Computed values

* a-HfO2 (6.7 OH/nm²), reaction O-H* + HfCpCl3 → O-HfCl3* + CpH (HfCpCl3 = trichloro(cyclopentadienyl)hafnium) at a full inhibitor layer of aniline (bound by aniline + OH* → C6H6N* + H2O; 4.2 per nm²), 1.19 nm² surface unit cell, gas-phase pressure of 10 Pa: transition-state theory on optB88-vdW//r²SCAN+rVV10 (remark: not checked against measurements; a surface atom is drawn up, over an unknown barrier; from a constrained structure, not a true saddle; one patch of a glass that a learned potential made; the inhibitors move aside, over an unknown barrier; with estimated vibrations) log10 of the rate constant of the reaction from the adsorbed state in s⁻¹ (250 °C) -22.0
* amorphous SiO2 surface with 4.1 F atoms per nm², reaction MoOCl4 → MoOCl3* + Cl* (opening one of the surface's Si-O bonds), 1.45 nm² surface unit cell, gas-phase pressure of 10 Pa: transition-state theory on HSE06-D3(BJ)//r²SCAN+rVV10 (remark: r2SCAN+rVV10 missed its lab check on sticking probabilities; a higher saddle may lie on the way; one patch of a glass that a learned potential made; the slab has a lower form; with estimated vibrations) log10 of the rate constant of the reaction from the adsorbed state in s⁻¹ (250 °C) -1.1